DFT results

Within r2SCAN meta-GGA, the neutral V_{Bi} defect in BaAu2Bi2 in P2_1/m, #11 (Bi-rich conditions) is found to have an E_f of 0.71 eV.

Within r2SCAN meta-GGA, the (11-20) surface of Nd3MgIn2 in P-3m1 is found to have an E_surf of 0.93 J m⁻².

The (10-11) surface plane of Ca3ZnMnO6 in R-3c, #167 was studied in r2SCAN meta-GGA, where its E_surf equals 1.32 J m⁻².

The (010) surface of Cu2ZnSnSe2S2 in Fmm2 was studied in r2SCAN+rVV10 (remark: may be polar), where its E_surf equals 0.61 J m⁻².

Y16BiMo15O48 in P-1, #2 was studied in r2SCAN+U, where its D_calc equals 6.35 g/cc and its ΔE vs. competing phases equals 32 meV/atom.

Within r2SCAN+rVV10, TaNi3 in Pmmn is found to have a D_calc of 12.48 g/cc, a ΔE vs. competing phases of -70 meV/atom, a cohesion energy of 6.11 eV/atom and a density of states at the Fermi level of 0.59 per eV per atom.

ordered YIn0.125Al0.875O3 in P-1, #2 was studied in r2SCAN0, where its formation energy equals -3.58 eV/atom.

Within r2SCAN+rVV10, calcium tellurite in P2_1, #4 is found to have an incompressibility of 35 GPa.

Within r2SCAN+D4, PrRhBr in P-3m1 is found to have an incompressibility of 37 GPa.

The (10-11) surface plane of Cu4SnP10 in R3m, #160 was studied in r2SCAN meta-GGA (remark: may be polar), where its E_surf equals 0.79 J m⁻².

The (10-10) surface plane of EuZn5 in P6/mmm, #191 was studied in RPBE, where its RPBE molecular adsorption energy of NH3 equals -0.53 eV.

The (21-30) surface of Hf5Al3N in P63/mcm was studied in r2SCAN meta-GGA, where its work function Φ equals 4.19 eV.

Cu2CdSnTe2S2 in Fmm2 was studied in derived from HSE06, and from the study of doping limits (r2SCAN+rVV10, against HSE06's band edges), where its energy difference between the n-type and p-type doping limits equals 0.51 eV.

Experiment gives CaNb2O6 (Pbcn) a density of 4.79 g/cm³ (fersmite, natural mineral, about 6 wt% rare-earth oxides and 2 wt% TiO2). calcium metaniobate in Pbcn, #60 was studied in HSE06 hybrid DFT, where its calculated minimum direct energy gap equals 5.54 eV, its calculated fundamental gap including spin–orbit effects equals 5.46 eV, its D_calc equals 4.71 g/cc and its ΔE vs. competing phases equals -34 meV/atom.

Within r2SCAN+rVV10, CuAlP2S6 in R3, #146 (remark: no self-trapped carrier was found) is found to have a self-trapping energy EST of a hole of 0.00 eV.

Within r2SCAN meta-GGA, the (0001) surface plane of Hf4C3 in R-3m, #166 is found to have a r²SCAN adsorption energy E_ads of molecularly adsorbed H2O of -0.84 eV.